Calculated properties

formula  space group  case  theory  remark  result
Al$_{6}$Ba$_{5}$  P$\bar{6}$m2, #187  lanthanum on the barium site (16-fold site), 1 in 15  PBEsol  -  DOS near E$_{F}$ (about ±0.4 eV) 0.693 states/eV per atom
Mo$_{3}$TiS$_{5}$Se$_{3}$  P3m1, #156  tellurium on the selenium site (site 3 of 3), 1 in 9  vdW-DF-C09  -  DOS near E$_{F}$ (about ±0.4 eV) 0.166 states/eV per atom
γ2-Al$_{8}$Mn$_{5}$  R3m, #160  niobium on the manganese site (next to 7 Al and 5 Mn), 1 in 10  HISS  -  DOS near E$_{F}$ (about ±0.4 eV) 0.342 states/eV per atom; spin polarisation of the electronic states near the Fermi level -12.89 %; net spin magnetization integrated over the cell 30.69 μ_B; maximum local spin moment 3.957 μ_B
Au$_{4}$Y$_{2}$MgCa  R$\bar{3}$m, #166  cadmium on the calcium site, 1 in 4  vdW-DF2  -  DOS near E$_{F}$ (about ±0.4 eV) 0.566 states/eV per atom
AlAu$_{2}$Mn  P6$_{3}$/mmc, #194  neutral aluminum-on-manganese antisite defect, 32-atom cell  PBEsol  -  DOS near E$_{F}$ (about ±0.4 eV) 0.363 states/eV per atom; spin polarisation of the electronic states near the Fermi level -25.22 %; net spin magnetization integrated over the cell 28.44 μ_B; maximum local spin moment 4.115 μ_B
L12 CrPt3  Pm-3m  Mg substituting for Cr, 1 in 8  HSE06  doubtful: the cells may be in different spin or electronic states, so their differences needn't come from the stated change  DOS near E$_{F}$ (about ±0.4 eV) 0.740 states/eV per atom; spin polarisation of the electronic states near the Fermi level 26.91 %; net spin magnetization integrated over the cell 23.03 μ_B
MgCu2O3  Pmmn  Ta substituting for Mg, 1 in 8  N12  -  DOS near E$_{F}$ (about ±0.4 eV) 0.437 states/eV per atom
CePd2Ge2  I4/mmm, #139  neutral V(Ce) defect, 25-atom simulation cell  SCAN+rVV10  -  DOS near E$_{F}$ (about ±0.4 eV) 1.017 states/eV per atom; spin polarisation of the electronic states near the Fermi level 38.60 %; net spin magnetization integrated over the cell 4.284 μ_B; maximum local spin moment 0.854 μ_B
SnCuPdPt  I$\bar{4}$m2, #119  nickel on the platinum site, 1 in 8  PBEsol  -  DOS near E$_{F}$ (about ±0.4 eV) 0.381 states/eV per atom
Mo$_{7}$Ti  P2/m, #10  -  LDA  -  DOS near E$_{F}$ (about ±0.4 eV) 0.600 states/eV per atom
Al$_{3}$Y$_{5}$C$_{4}$  P4/mbm, #127  -  r2SCAN-L  -  DOS near E$_{F}$ (about ±0.4 eV) 0.292 states/eV per atom
TiHfN$_{2}$  P6$_{3}$/mmc, #194  neutral titanium-on-hafnium antisite defect, 32-atom cell  r2SCAN  -  DOS near E$_{F}$ (about ±0.4 eV) 0.178 states/eV per atom